First-principles data

Compound & Space group & Theory & Remark & Volume [Å^3/atom] \\
\hline
Sn2MgO3 & Cmme & LDA & - & 17.0 \\
trigonal CoNiCu & P3m1 & MACE-MPA-0 (machine-learned potential) & - & 11.3 \\
tetragonal HfZrNbN3 & I4mm & MACE-MPA-0 (machine-learned potential) & - & 11.7 \\
rhombohedral MgZnO2 & R-3m & PBE & - & 9.9 \\
antiperovskite Ti3InN & - & PBE & - & 14.8 \\
cubic FeMn & Pm-3m & r²SCAN & - & 13.3 \\
tetragonal CuSnO2 & P4mm & LDA & - & 14.8 \\
orthorhombic Cd2Ca2AsPCl2 & Pmm2 & PET-OMat-S+D3(BJ) (machine-learned potential) & - & 27.4 \\
trigonal PdNi & P-3m1 & PBEsol & - & 12.7 \\
trigonal La3ScIn2 & P-3m1 & PET-MAD-S 1.6 (machine-learned potential) & - & 30.0 \\
cubic SbO & Pm-3m & r²SCAN+rVV10 & - & 16.4 \\
Ti2GeO6 & C2 & rigid-ion Morse (force field) & doubtful & 18.5 \\